Simulation summary

HISS run on monoclinic HfO2, substitutional rhenium on the hafnium site, μ_tot(q = -1) = 2 μB, μ_tot(q = -2) = 3 μB (remark: a lower electronic state was found; one charge is never the lowest (negative U); the spin is unsure; the host also self-traps holes; such values missed their lab check) finished: vertical emission energy if radiative (hole capture at charge -2) = 3.46 eV